Within r2SCAN, cubic FeCoAl2 (Fm-3m) is found to have a formation energy of -0.34 eV per atom.
Within rev-vdW-DF2, monoclinic WCrO6 (P2_1/m) is found to have a formation energy of -1.92 eV per atom.
rhombohedral diantimony tritelluride (Sb2Te3) (R-3m) was studied in PBE+D3(BJ), where its formation energy equals -0.13 eV per atom. As measured, Sb2Te3 (R-3m) has a formation enthalpy of -56.5 kJ/mol (rhombohedral, 298 K).
orthorhombic Ba2TiPbO6 (Amm2) was studied in TPSS (remark: doubtful: it includes the strain energy of another functional's geometry), where its formation energy equals -2.46 eV per atom.
Within PBE, a two-dimensional crystal of ordered In0.5Ga0.5Se is found to have a formation energy of -0.54 eV per atom.
Within PET-OMat-S (machine-learned potential), trigonal Ga3Al3N5Sb (P3m1) is found to have a formation energy of -0.67 eV per atom.
Ti2Pt3S2Se8 (P-3m1) was studied in LDA (remark: doubtful: it includes the strain energy of another functional's geometry), where its formation energy equals -0.73 eV per atom.
Within PET-OMAD-S (machine-learned potential), ScIn3Al2N6 (P3m1) is found to have a formation energy of -0.70 eV per atom.
Within PBE+D3(BJ), rhombohedral AlBNAs (R3m) is found to have a formation energy of -0.60 eV per atom.
Within PBEsol, tetragonal Tl2Cd2CuO6 (I4/mmm) (remark: doubtful: it includes the strain energy of another functional's geometry) is found to have a formation energy of -0.65 eV per atom.
CdSc2S4 (Ama2) was studied in r2SCAN (remark: doubtful: it includes the strain energy of another functional's geometry), where its formation energy equals -1.59 eV per atom.
Pd4SiGe (P-6m2) was studied in PBEsol, where its formation energy equals -0.50 eV per atom.
Within PET-OMAD-S (machine-learned potential), Ge3C (P-4m2) is found to have a formation energy of 0.48 eV per atom.
cubic PtMnSi (F-43m) was studied in SevenNet-l3i5 (machine-learned potential), where its formation energy equals -0.33 eV per atom.
Within LDA, MgZnSn2O6 (R3) is found to have a formation energy of -2.18 eV per atom.
MgZn4S3Se2 (R3m) was studied in PET-MAD-S 1.6+D3(BJ) (machine-learned potential), where its formation energy equals -1.09 eV per atom.
tetragonal Ca2ZrRuO6 (P4/mmm) was studied in PBEsol, where its formation energy equals -2.49 eV per atom.
Within PBEsol, trigonal HfTaAlC (P-3m1) (remark: doubtful: it includes the strain energy of another functional's geometry) is found to have a formation energy of -0.69 eV per atom.
monoclinic ordered Hf0.5Ti0.5SnO4 (C2/m) was studied in WC (remark: doubtful: it includes the strain energy of another functional's geometry), where its formation energy equals -2.51 eV per atom.
Within TPSS, monoclinic ordered Ge0.5Si4.5C (Cm) (remark: doubtful: it includes the strain energy of another functional's geometry) is found to have a formation energy of 0.17 eV per atom.
LaYRu6Sn4 (P6/mmm) was studied in r2SCAN (remark: doubtful: it includes the strain energy of another functional's geometry), where its formation energy equals -0.18 eV per atom.
monoclinic Ni4NbGe3 (Pm) was studied in LDA, where its formation energy equals -0.31 eV per atom.
Sn2TiTaO6 (Pmm2) was studied in rev-vdW-DF2, where its formation energy equals -2.36 eV per atom.
hexagonal ZrAlInC (P-6m2) was studied in rev-vdW-DF2 (remark: doubtful: it includes the strain energy of another functional's geometry), where its formation energy equals -0.31 eV per atom.